Mo2InC (R3m, #160) by PET-OMAD-S (machine-learned potential) => formation energy -0.1 eV atom⁻¹
NbCu2 (Fd-3m, #227) by PBEsol => stiffness matrix element C44 66.28 GPa, largest local magnetic moment (spin contribution) 0.481 μ_B, Poisson's ratio (Hill) 0.334, polycrystalline longitudinal elastic wave velocity vl 5.467 km/s, polycrystalline shear wave velocity 2.729 km/s, ΘD (elastic) 384.4 K
ZnHgSSe (P3m1, #156), constrained to the CdHgSSe lattice by HSE06 => calculated bandgap 0.9 eV
CdBiAsO5 (P-1, #2) by PBEsol => mean atomic volume 14 Å³ per atom
ZnSe (P63/mmc, #194) by RPA@r²SCAN => E − E_rocksalt -2.84 meV per atom
Ti3Co2Cu2 (I4/mmm, #139) by r²SCAN+rVV10 => calculated bandgap 0.0 eV
L12 CrPd3 (Pm-3m, #221) by r²SCAN => electronic DOS in a window of about ±0.4 eV centered on the Fermi energy 1.095 states/eV per atom, largest local magnetic moment (spin contribution) 3.572 μ_B
Ba2PtCuAl4 (Amm2, #38) by HSEsol => calculated bandgap 0.0 eV
FeCo2Pd (P3m1, #156) by PBEsol (remark: without LO-TO splitting) => top zone-centre optical mode 278 cm-1
W3VS6Te2 (Imm2, #44) by r²SCAN (remark: doubtful: it includes the strain energy of another functional's geometry) => formation energy -0.7 eV atom⁻¹
AgCu5 (P2/m) by r²SCAN (remark: without LO-TO splitting) => top zone-centre optical mode 255 cm-1
Na2Nb2Se3S (P3m1, #156) by HSE06 => electron band mass 0.51 m0
ReCo2Si (Fm-3m, #225), constrained to the MnCo2Si lattice by PBEsol => mean nearest-neighbour (NN) spacing 2.408 angstrom, average distance from the Re site to its 8 nearest neighbors 2.408 angstrom
Mn3Co4 (I4mm, #107) by MEAM (force field) (remark: without LO-TO splitting) => top zone-centre optical mode 244 cm-1
Y2TiNiSi2 (P-4m2, #115) by PET-OMat-S (machine-learned potential) => formation energy -0.7 eV atom⁻¹
HfCoGe (Pnma, #62), (001) in-plane biaxial strain of -2.4% by PBEsol => mean atomic volume 14 Å³ per atom
AlAsSiS (P3m1, #156), (0001) in-plane biaxial strain of -0.5% by HSE06+D3 => electron band mass 0.56 m0
SrCu3InS4 (Ama2) by PBEsol => onset of the high-absorption region (α ≥ 10/μm) 1.900 eV, optical reflectivity at a wavelength of 589 nm 30.75 %, n at 589 nm 3.370, extinction coefficient k at 589 nm 0.606, n at 193 nm 1.970, extinction coefficient k at 193 nm 1.735
FeTi2Ga2 (P4/mbm, #127) by r²SCAN => mean atomic volume 15 Å³ per atom
NaIn2Br3 (C2/m, #12), 50% unlike-species pairs, C2 ordering by HSE06 => formation energy -1.1 eV atom⁻¹
Sc2RuAu (P4/mmm, #123) by PBEsol => mean atomic volume 17 Å³ per atom
InScN2 (P-3m1), P-3m1 order with 50% unlike pairs by HSE06 => a-axis length 3.731 angstrom, lattice parameter c 9.297 angstrom, density 5.564 g/cm3, mean nearest-neighbour (NN) spacing 2.154 angstrom
NaCaLuH6 (P-6, #174) by PBEsol => bulk elastic modulus 53 GPa
Fe2NiB3 (R32), on the lattice of Fe2RuB3 by PBEsol+SOC => electronic DOS in a window of about ±0.2 eV centered on the Fermi energy 0.650 states/eV per atom, largest local magnetic moment (spin contribution) 0.729 μ_B, maximum absolute local orbital moment 0.009 μ_B
Al8PAs3Sb4 (C2, #5), uniaxially strained by -0.75% along [010] by r²SCAN => orientationally averaged effective hole mass (harmonic average) 0.267 m0, strain energy per atom 0.323 meV per atom, tension-positive uniaxial stress -0.525 GPa
Al2PAs (Pmn21, #31), uniaxial ε_[010] = +2.4%, ε⊥ = 0 by GW (G0W0 from HSE06) => calculated direct band gap 2.549 eV
Pd6BiAs (R-3m, #166), uniaxially strained by +0.75% along [0001] by PBEsol => electronic DOS in a window of about ±0.2 eV centered on the Fermi energy 0.609 states/eV per atom, strain energy per atom 0.475 meV per atom, tension-positive uniaxial stress 1.224 GPa
Hf3WCo2Ge3 (Amm2) by r²SCAN => a-axis length 3.675 angstrom, unit-cell parameter b 11.25 angstrom, lattice parameter c 6.809 angstrom, density 12.45 g/cm3, mean nearest-neighbour (NN) spacing 2.530 angstrom
SnSi6CGe6 (Cm) by SCAN (remark: doubtful: it includes the strain energy of another functional's geometry) => formation energy 0.2 eV atom⁻¹
Ga4In3N7 (R3m, #160) by HSE06 => mean atomic volume 11 Å³ per atom
Pt2Sn5 (R-3m, #166) by HISS+SOC => mean atomic volume 23 Å³ per atom
CO14 (R-3m, #166) by rVV10 (remark: doubtful) => orientationally averaged effective hole mass (harmonic average) 7.984 m0